DFT results

RPBE//rev-vdW-DF2 gives the dissociation of adsorbed CO2 into adsorbed CO and O on O-precovered Ir(111) (5.8 O atoms per nm²) (supercell area of 1.03 nm²) (remark: the barrier may be too high, as the path starts above the reactants' lowest state; the reactant is unbound in this method, so this means little) an ETS − EIS, with the adsorbed reactant as initial state of 1.36 eV.

LAK on r2SCAN geometries predicts that an O atom (bonded to 3 In; 3.77 Å from the defect) at interstitial H (charge +1; as a hydroxyl; nearest metals In at 2.7 Å, In at 2.7 Å, In at 2.8 Å, In at 3.2 Å and Ga at 3.4 Å) in In-Ga-Zn oxide (amorphous, 2:1:1 metal atomic ratio) (remark: such values missed their lab check; a learned potential made the glass) has a ¹⁷O quadrupolar coupling constant C_Q of 5.10 MHz.

B3LYP-D4/C-PCM gives the second transition state in the aqueous cleavage of the Si-C bond of Si(CH2SiH3)2(OH)-CH2SiH3 (a cluster model of SiC or SiCO) by HF2⁻ (3 further explicit waters, etchant at 1 mol/L, associative path; at this point: Si-C breaks and H transfer) an internuclear distance of the scissile Si–C bond to the leaving group of 2.700 Å and a magnitude of the imaginary vibrational frequency of 290 cm⁻¹.

ωB97X-D3(BJ) gives gaseous Y(NH2)3⁻ (doublet, anion of: triamidoyttrium) a zero-point energy of 1.900 eV.

PBE0-D3(BJ)//ωB97X-D3(BJ) predicts that the electron-induced heterolytic cleavage CH2FI → CH2F⁺ + I⁻ in the gas phase (remark: not checked against measurements) has a 0 K thermochemical limit for the reaction of 8.44 eV.

r2SCAN on HSE06 geometries gives Ti at an interstitial site (Ti_i) in 4H-SiC (4H polytype, charge +3, spin 1/2, about Cs symmetry, nucleus: Si with 4 C at 1.84 to 1.97 Å and 1 Ti at 2.54 Å, 2.54 Å from the atom with the most spin) (remark: a mean over unlike nuclei or directions; the isotropic part lacks core polarization) a ²⁹Si isotropic hyperfine coupling constant of 8.41 MHz and a ²⁹Si anisotropic HFCC A_aniso (A∥ = A_iso + 2A_aniso) of 0.78 MHz.

r2SCAN+rVV10 predicts that a C atom (bonded to 2 H, C and I) of intact adsorbed EtI on amorphous HfO2 with 6.7 OH per nm² (coverage 0.84 per nm²) (remark: one small patch, and a learned potential made the glass) has a d_C-H of 1.09 Å, an interatomic distance between bonded C atoms of 1.51 Å, a d_C-I of 2.18 Å and a height along the surface normal, measured from the adsorbate-free slab's topmost heavy atom of -0.3 Å.

rev-vdW-DF2//r2SCAN+rVV10 predicts that the etch step (*Ge)3GeCl + Cl2(g) → (*Ge)2GeCl2 + *GeCl (Cl2 breaking the Ge-Ge back bond) on Ge(111), with one Cl on each top Ge atom (1.25 nm² cell) (remark: not checked against measurements) has an adsorption energy of the unreacted molecule (negative = exothermic) of -0.15 eV.

B2GP-PLYP-D3(BJ)//ωB97X-D3(BJ) predicts that the gas-phase ion-pair formation e⁻ + RuO2H → RuO2⁺ + H⁻ + e⁻ (remark: not checked against measurements) has a 0 K thermochemical limit for the reaction of 12.22 eV.

HSE06 on r2SCAN geometries gives an O atom (bonded to 1 Ga and 2 Zn at 1.91 to 1.97 Å) in low-density amorphous structure of InGaZnO4 at 5.53 grams per cubic centimetre (undefected host, quenched structure no. 2) (remark: such values missed their lab check; a learned potential made the glass) a ¹⁷O quadrupolar coupling constant C_Q of -3.52 MHz.

DFT-r2SCAN predicts that decohesion at a (111) layer of manganese atoms substituting for copper in Cu (Fm-3m, No. 225) (Mn coverage 4.52 atoms nm⁻² or 1 per 4 primitive 1×1 cells, no net cell charge, cleavage through a 2.06 Å interlayer gap) has a max. atomic magnetic moment (rigid opening displacement δ = 2.2 Å) of 3.95 μB and a largest local moment μ_max in the unrelaxed, widely separated halves of 3.95 μB.

RPBE//rev-vdW-DF2 gives the reaction Ta(HN(CH3)2)(N(CH3)2)(NH)* → Ta(N(CH3)2)(NH)* + HN(CH3)2* on N-terminated ε-TaN(10-11) (remark: this method puts whole depositions too far uphill) a ΔE_rxn (species adsorbed separately) of -0.41 eV.